First-principles data

Sn3Ti2SSe9 (#156) | hybrid DFT (HSE06) | calculated lowest direct band-gap energy E_dir: 0.877 eV
Pb2Ge3C (#8), under 2 GPa pressure | DFT (r2SCAN) | atomic volume: 23.3 Å^3/atom
YAl2 (yttrium dialuminide) (#227) | AM05 | mean density of states in a window of roughly ±0.2 eV centred on EF: 0.641 states/eV per atom
InGaAl5P7 (#160) | DFT-PBEsol | enthalpy of formation: -0.49 eV/atom